Simulation summary

Si dangling bond (backed by two O and one Ge) near the interface of SiO2 on Ge(001), 1.1 Å into the amorphous SiO2 from interface 2, total charge +1, reaction: Si-H + H in a bond of the channel → bare Si + H2 | HISS (remark: one path at one site in one model; the bonds that change differ from those named; the same calculation in HSE06 missed its lab check) | reaction energy, ΔE -0.31 eV
wurtzite Al0.667Sc0.167Ga0.167N, 180° domain wall, (10-10) wall plane, zigzag IDB*, single disorder realization, 216 sites | PBEsol on r2SCAN+rVV10 geometries (remark: not checked against measurements) | E_DW 203 mJ/m² | mean barrier for sideways motion of the flat domain wall by one step 413 mJ/m²
gaseous Cu(iPrCp)2 | ωB97M-V//PBE0-D3(BJ) | multiplicity of the most stable spin state 2
bare Si(100), with buckled dimers (p(2×2)), reaction SiCl4 → SiCl3* + Cl*, 1.18 nm² cell, gas at 10 Pa | transition-state theory on r2SCAN+rVV10 (remark: this method missed its lab check on sticking probabilities; a by-product's leaving isn't counted; a lower path may exist; the path was followed in a higher electronic state; with estimated vibrations) | base-10 logarithm of the per-site net rate in s⁻¹ at 150 °C, assuming no competing reactions 0.3 | base-10 logarithm of the per-site net rate in s⁻¹ at 250 °C, assuming no competing reactions 0.4 | base-10 logarithm of the per-site net rate in s⁻¹ at 350 °C, assuming no competing reactions 0.5 | base-10 logarithm of the per-site net rate in s⁻¹ at 450 °C, assuming no competing reactions 0.7
gas-phase reaction TeHCl → TeCl + H | PBE0-D3(BJ) (remark: spin-orbit coupling is treated only roughly) | DH_298 (bond dissociation enthalpy) 247.0 kJ/mol | ΔS_rxn at 298 K and 1 bar 95 J/(mol K)
Fe–Bi pair (neutral atoms, isolated), lowest unrestricted SCF solution located | scalar-relativistic ωB97M-V (remark: unlike r2SCAN's) | net number of unpaired spins at a separation of 0.4 Å 1 | net number of unpaired spins at a separation of 0.7 Å 1 | net number of unpaired spins at a separation of 0.9 Å 1 | net number of unpaired spins at a separation of 1.3 Å 3 | net number of unpaired spins at a separation of 2 Å 1 | net number of unpaired spins at a separation of 2.2 Å 1
amorphous HfF4 model, reaction Hf* + 4 F* + 4 HCOOH(g) → Hf vacancy + Hf(HCOO)4(g) + 4 HF(g) at a top Hf atom (originally bonded to 6 F), 1.39 nm² surface cell | HSE06-D3(BJ)//r2SCAN+rVV10 (remark: r2SCAN+rVV10 missed its lab check on which materials etch; one site of one small amorphous model) | overall reaction energy, normalised to the number of atoms removed 3.46 eV
gas-phase dissociative ionization e⁻ + BH3(NCMe) → BH3⁺ + MeCN + 2 e⁻, NCMe: acetonitrile | r2SCAN-D4//ωB97X-D3(BJ) (remark: not checked against measurements) | thermodynamic energy threshold E_thr at 0 K 12.75 eV
polar orthorhombic (Pca21) Hf0.5Zr0.5O2, (001) film at +1% biaxial strain, one quasi-random Hf16Zr16O64 cell | r²SCAN (remark: not checked against measurements) | cell length a 5.319 Å | lattice parameter b 5.101 Å | cell length c 5.049 Å
amorphous indium gallium oxide with an atomic In:Ga ratio of 3:1, O atom (bonded to 2 In and 1 Ga; to 3 In and 1 Ga without the defect; 2.74 Å from the defect) at an O vacancy holding two H (charge +2; as one H on metal and a hydroxyl; the missing O was bonded to 2 In and 2 Ga; nearest metals Ga at 2.0 Å, In at 2.2 Å, Ga at 2.2 Å, In at 2.7 Å and Ga at 3.4 Å) | HSE06 on r2SCAN geometries (remark: such values missed their lab check; a learned potential made the glass) | NQCC C_Q for ¹⁷O -4.89 MHz
gaseous Y(iPr-fmd)2, name: bis(N,N'-diisopropylformamidinato)yttrium | ωB97X-D3(BJ) | shortest central atom–ligand distance d(Y–N) 2.318 Å | longest Y–N distance from the central atom to a ligand 2.341 Å | N-Y-N bond angle (min.) 59 degrees | max. bond angle N-Y-N 148 degrees
RuAl (space group Pm-3m), under isotropic tensile stress | r²SCAN (remark: run without spin, though a magnetic state lies lower at the highest stress) | stress under hydrostatic tension at 0.8% mean linear strain 5.04 GPa | stress under hydrostatic tension at 2% mean linear strain 11.6 GPa | stress under hydrostatic tension at 4% mean linear strain 20.1 GPa | stress under hydrostatic tension at 6% mean linear strain 26.4 GPa | stress under hydrostatic tension at 8% mean linear strain 30.7 GPa | stress under hydrostatic tension at 10% mean linear strain 33.6 GPa